Calculated properties

Co1 P1 Se1 [P2₁/c]
functional: r2SCAN
remark: doubtful: the gap is so narrow that the bands may be inverted
CBM effective mass: 0.70 m_0

Ba1 Fe1 O8 S2 [P3̄m1], +1.5% uniaxial strain along [0001]
functional: r2SCAN
largest single-site spin moment (m_max): 3.598 Bohr magnetons
energy difference ΔE with respect to the unstrained lattice: 0.585 meV atom⁻¹
uniaxial stress σ (positive in tension): 0.867 GPa

PbBi2O6 [P-31m]
functional: LAK
ΔHf: -1.08 eV/atom

Br6 Mg1 V1 [R3̄], +3% biaxial strain in the (0001) plane
functional: PBEsol+SOC
magnetization M: 0.13 μB per atom

Cr1 Ni3 Pt4 [I4/mmm], -2.4% uniaxial strain along [001]
functional: LDA
remark: doubtful
average volume per atom: 12.5 Å³ per atom

Co1 Cu3 Ni1 [Cm], +3.6% shear strain between [001] and [010]
functional: PBEsol
mean NN distance: 2.425 Å
minimum first-shell distance around Cu: 2.451 Å
longest Cu bond length in the first coordination shell: 2.571 Å

Co1 Ga3 Ni2 [P4/mmm]
functional: LDA
remark: doubtful: it includes the strain energy of another functional's geometry
ΔHf: -0.40 eV/atom

Pb2 S1 Se3 Zn2 [R3m]
functional: PET-OMAD-S (machine-learned potential)
ΔHf: -0.46 eV/atom

Nb1 O8 Ti3 [Cmmm]
functional: HSE06
density of states within about 0.4 eV of the Fermi energy: 0.276 states/eV per atom
spin polarization around the Fermi energy: 45.10 %
largest single-site spin moment (m_max): 0.427 Bohr magnetons

Ag4 Ir5 [I4/mmm]
functional: MACE-MPA-0 (machine-learned potential)
lowest q = 0 optical phonon frequency ν_opt (minus sign if imaginary): 36.38 cm-1

C₅₆H₆₂Si₂ [P1̄]
functional: LDA
remark: doubtful: it includes the strain energy of another functional's geometry
ΔHf: -0.07 eV/atom

Cu3 Ni1 Pt2 [P3m1]
functional: PBEsol
density of states within about 0.2 eV of the Fermi energy: 0.894 states/eV per atom
spin polarization around the Fermi energy: -37.98 %
largest single-site spin moment (m_max): 0.367 Bohr magnetons

C7H7IO4 [P-1]
functional: SevenNet-0+D3(BJ) (machine-learned potential)
remark: doubtful: it relaxed to a cell whose proportions differ from the given one's by over 8%
VRH shear modulus G: 3.31 GPa
Hill-averaged Young's modulus: 8.87 GPa
VRH Poisson's ratio: 0.342

Co4 Ga2 La1 Y2 [C2/m]
functional: TASK
spin polarization around the Fermi energy: -33.14 %
largest single-site spin moment (m_max): 1.639 Bohr magnetons

Nb2MoReSe8 [P3m1], -3% biaxial strain in the (0001) plane
functional: SCAN+rVV10
density of states within about 0.4 eV of the Fermi energy: 0.544 states/eV per atom
energy difference ΔE with respect to the unstrained lattice: 26.77 meV atom⁻¹
mean in-plane normal stress in the tension-positive convention: -6.249 GPa

Sc2Ge2Se7 [C2/m]
functional: r2SCAN
d_avg (Se site to first-shell neighbours): 2.365 Å

C₆H₁₁AuCl₂S₃ [P2₁2₁2₁]
functional: HSE06+D3
computed lowest direct band-gap energy E_dir: 4.716 eV
hole conductivity effective mass (directional harmonic mean): 4.886 m_0

BaLuTe2Cl [P4/mmm]
functional: PBEsol
ΔHf: -1.67 eV/atom

calcite-type InBO₃, +2% uniaxial strain along [1-100], other dimensions held
functional: PBEsol
CBM effective mass: 0.43 m_0

Ir8 Mn1 [I4/mmm]
functional: TPSS
magnetization M: 0.15 μB per atom

Ba2 Ir1 Pt1 Sb2 [P6̄m2]
functional: WC
density of states within about 0.2 eV of the Fermi energy: 0.916 states/eV per atom

Bi2 Co1 La4 [P2₁/m]
functional: r2SCAN
ΔHf: -0.72 eV/atom

ilmenite-type ZnSnO3 [R-3], at 10 GPa
functional: SevenNet-0 (machine-learned potential)
average volume per atom: 11.2 Å³ per atom

SrNiPdSn [P-6m2]
functional: SevenNet-0 (machine-learned potential)
VRH shear modulus G: 24.74 GPa
Hill-averaged Young's modulus: 63.42 GPa
elastic stiffness coefficient c11: 121.5 GPa
elastic stiffness coefficient c12: 52.01 GPa
elastic stiffness coefficient c13: 24.14 GPa
elastic stiffness coefficient c33: 49.22 GPa

gamma′-TiCo₃
functional: PBEsol
average vF: 2.409 10⁵ m/s
largest single-site spin moment (m_max): 1.109 Bohr magnetons

La3 Mg4 Y1 [P4/mmm]
functional: HSEsol
density of states within about 0.2 eV of the Fermi energy: 0.874 states/eV per atom

Hf1 O2 Se2 Zr1 [Pmm2], at 5 GPa
functional: PBEsol
cell parameter a: 3.881 Å
b lattice parameter: 3.889 Å
unit-cell parameter c: 7.420 Å
ρ: 6.816 g cm⁻³
mean NN distance: 2.192 Å
minimum first-shell distance around Se: 2.640 Å

As1 Au1 K1 Rb1 [P2₁/m]
functional: HSE06
CBM effective mass: 0.34 m_0

C2 Mg1 N2 Se2 [P2₁/c]
functional: r2SCAN
remark: doubtful: it includes the strain energy of another functional's geometry
ΔHf: -0.12 eV/atom

C₈H₇NO₂ [P2₁]
functional: rVV10
lowest q = 0 optical phonon frequency ν_opt (minus sign if imaginary): 38.81 cm-1

Pb2 S3 Te1 Zn2 [R3m], on the lattice of Pb2Cd2S3Te
functional: r2SCAN
hole conductivity effective mass (directional harmonic mean): 1.444 m_0

CoPt3Al12 [P4/mmm], -0.75% biaxial strain in the (001) plane
functional: EAM (force field)
energy difference ΔE with respect to the unstrained lattice: 0.897 meV atom⁻¹
mean in-plane normal stress in the tension-positive convention: -1.272 GPa